Simulation summary

PET-OMat-S (machine-learned potential) run on Cu2SiTeS2 [Cc, #9] finished: bulk elastic modulus = 67 GPa
PBEsol run on Sr2Ir3Au [R-3m, #166] (remark: doubtful) finished: room-temperature resistivity = 136.7 μΩ cm
HSEsol+SOC run on TaNb2 [Cmcm] finished: DOS within ~0.2 eV of E_F = 1.156 states/eV per atom
HSE06 run on HfVSi2O7 [C2, #5], under 4.5 GPa pressure finished: frequency of the lowest Γ-point optical mode (negative values denote imaginary frequencies) = 137.7 cm⁻¹
r²SCAN run on Ag4TiSe4 [I-42m, #121] finished: m_h* (harmonic average over directions) = 1.230 m_0
r²SCAN run on MgCd2HgS4 [Pm, #6] finished: electron band mass = 0.18 m_0
PET-OMAD-S (machine-learned potential) run on Mg3MoP4 [Pmn2_1, #31] finished: G_VRH = 9.36 GPa, Hill-averaged Young's modulus = 26.65 GPa, Poisson's ratio (Hill) = 0.423, longitudinal sound velocity v_l (polycrystalline) = 5.208 km/s, v_t (polycrystal) = 1.901 km/s, θ_D from elastic constants = 224.5 K
r²SCAN run on TaNbN2 [Pmm2] finished: ρ_calc = 11.58 g cm⁻³, mean nearest-neighbour distance = 2.217 angstrom, lattice parameter a = 2.902 angstrom, unit-cell parameter b = 2.903 angstrom, c-axis lattice parameter = 10.28 angstrom, average distance from the N site to its 6 nearest neighbors = 2.231 angstrom
PBEsol run on LiSrAs [P-6m2, #187] finished: calculated direct band gap = 0.808 eV
HLE17 run on Hf2TiSiC4 [P3m1, #156], under 8 GPa pressure finished: calculated direct band gap = 1.340 eV
HSE06 run on Ta5Cr [P4/mmm] finished: volume per atom = 17.0 Å³ per atom
PBEsol run on Ba2Al6BiSb [Amm2, #38] (remark: without LO-TO splitting) finished: highest Γ-point phonon frequency = 324 cm⁻¹